First-principles data

1. monoclinic Ag₄Y₄Se₃STe₄ (space group Cm, monoclinic): r²SCAN electron effective mass m* 0.58 m_0
2. Zn2SnSe3S (space group Cm): r²SCAN electron effective mass m* 0.17 m_0